{"formula": "TcP", "sg": "P213", "case": "no spin", "xc": "r2SCAN meta-GGA", "mass per unit volume [g/cc]": 7.78, "atomization energy per atom [eV/atom]": 5.43}
{"formula": "InSnNb₂S₄", "sg": "R-3m", "xc": "r²SCAN+rVV10", "net magnetic moment μ [μ_B/atom]": 0.00}
{"formula": "CsSrSb", "sg": "P4/nmm", "xc": "r²SCAN+rVV10", "net magnetic moment μ [μ_B/atom]": 0.00}
{"formula": "delafossite LaCuO₂", "xc": "r2SCAN meta-GGA", "heat of formation [eV/atom]": -2.51}
{"formula": "RbZr₂N₃", "sg": "I4/mmm", "xc": "r²SCANh", "calculated smallest direct gap [eV]": 2.08, "calculated band-gap energy (incl. SOC) [eV]": 2.04, "mass per unit volume [g/cc]": 5.37, "energy relative to competing phases [meV atom⁻¹]": -68}
{"formula": "Co4Si", "sg": "P-1", "case": "(100) surface", "xc": "r2SCAN meta-GGA", "E_surf [J/m2]": 2.15}
{"formula": "K₂Ca₃Pt₉P₇", "sg": "P-6", "xc": "r²SCAN+rVV10", "net magnetic moment μ [μ_B/atom]": 0.00}
{"formula": "α-Li₂O", "case": "V_O× defect", "xc": "r2SCAN meta-GGA", "neutral vacancy formation energy E_f for the highest-electronegativity element [eV]": 7.27, "vacancy-induced change in total magnetic moment [μ_B]": 0.00}
{"formula": "LaNiAl(11-21)", "sg": "P-62m", "case": "without spin polarization", "xc": "r2SCAN meta-GGA", "E_surf [J/m2]": 1.11}
{"formula": "ordered Sc₀.₈In₀.₂N", "sg": "I4/m", "xc": "r2SCAN meta-GGA", "cell volume per atom [Å³ per atom]": 11.6}
{"formula": "N₃S₃F₃", "sg": "R-3", "xc": "HSE06 hybrid DFT", "calculated Eg [eV]": 5.46}
{"formula": "GeNb₇S₁₆", "sg": "P-1", "xc": "r²SCAN+rVV10", "bulk modulus K [GPa]": 45}
{"formula": "Zn₁₉Ge(CN₂)₂₀", "sg": "P1", "xc": "r2SCAN meta-GGA", "net magnetic moment μ [μ_B/atom]": 0.00}
{"formula": "ZrCl₄", "sg": "P2/c", "xc": "r²SCAN+rVV10", "elongation of the equilibrium crystal shape": 2.61, "equilibrium morphology flatness": 1.06, "area fraction of the dominant facet family in the Wulff shape [%]": 30, "average surface energy of the equilibrium crystal shape [J/m2]": 0.13, "E_f of a 5 nm nanoparticle [eV/atom]": -2.128, "sphericity (Wulff construction)": 0.83}
{"formula": "InGa₂O₄F", "sg": "R-3m", "xc": "r²SCAN+rVV10", "net magnetic moment μ [μ_B/atom]": 0.00}
{"formula": "Mo₃GaSi₅", "sg": "Fmm2", "xc": "r2SCAN meta-GGA", "cell volume per atom [Å³ per atom]": 13.7}
{"formula": "Cs₂BeI₄", "sg": "Pnma", "xc": "HSE06 hybrid DFT", "calculated smallest direct gap [eV]": 5.04}
{"formula": "K₂LaTh₅O₁₁N", "sg": "Cm", "xc": "HSE06 hybrid DFT", "cell volume per atom [Å³ per atom]": 18.1}
{"formula": "Ru₂Si₂O₉", "sg": "Cm", "xc": "r²SCAN+rVV10", "cell volume per atom [Å³ per atom]": 12.4}
{"formula": "ScTa₃C₃", "sg": "I4₁32", "xc": "DFT (PBEsol)", "bulk modulus K [GPa]": 236}
{"formula": "K₃NaCu₄Se₄", "sg": "Pmm2", "xc": "HSE06 hybrid DFT", "calculated smallest direct gap [eV]": 2.47, "calculated band-gap energy (incl. SOC) [eV]": 2.46}
{"formula": "RbAlSe₂", "sg": "C2/c", "xc": "r²SCAN+rVV10", "calculated Eg [eV]": 3.22}
{"formula": "MgAl₂Se₄", "sg": "Pc", "xc": "r²SCAN+rVV10", "shear elastic modulus [GPa]": 21, "E-modulus [GPa]": 53}
{"formula": "UHf₃C₄(01-18)", "sg": "R-3m", "xc": "r2SCAN meta-GGA", "E_surf [J/m2]": 1.67}